DFT results

Mg3 O8 Ta2 in Cmce, No. 64; r2SCAN meta-GGA; stiffness coefficient c$_{11}$: 199 GPa; stiffness coefficient c$_{12}$: 52.4 GPa; stiffness coefficient c$_{13}$: 78.5 GPa; stiffness coefficient c$_{22}$: 208 GPa; stiffness coefficient c$_{23}$: 77.3 GPa; stiffness coefficient c$_{33}$: 185 GPa
Cl6 Cs2 Pb1 Yb1 in Fm$\bar{3}$m, No. 225; r2SCAN+rVV10 shifted to the HSE06 gap; long-wavelength refractive index: 1.82; electronic part of the relative permittivity (ε$_{el}$): 3.31; RI at 589 nm: 1.97; photon energy hν at the 1 per micron onset of direct absorption: 2.51 eV; computed onset energy in excess of the band gap E$_{g}$: 0.00 eV; photon energy hν at the 10 per micron onset of direct absorption: 2.62 eV
Np1 S3 Tl3 in P2$_{1}$/m, No. 11; r2SCAN+rVV10; minimum Np–S interatomic distance: 2.75 Å; minimum Tl–S interatomic distance: 2.93 Å
Li2CrVSe4 in P2/m; HSE06 hybrid DFT; computed E$_{g}$: 0.92 eV